Calculated properties

Formula; System; Method; Remark; ¹⁷O quadrupolar coupling constant C_Q [MHz]
amorphous InGaZnO4 of low density (4.75 g/cm³); O atom (bonded to 1 In, 1 Ga and 1 Zn at 1.87 to 2.16 Å), defect-free, quenched sample 1; r²SCAN with semicore states; "such values missed their lab check; a learned potential made the glass"; -4.37